DFT results

[DFT (PBEsol)] a-SiO2 surface at a coverage of 4.1 OH/nm², band of the bend of OH bonded to Si (one mode per cell) at the reacting site after the step O-H* + O-Si(nPr)Cl2* → (O)2Si(nPr)Cl* + HCl (earlier: Si(nPr)Cl3 binds at O-H and loses Cl as HCl), lateral cell size 1.5 nm² (remark: not checked against measurements; one small patch, and a learned potential made the glass; the product may have lower forms): surface-normal component of the infrared intensity per cell = 20 km/mol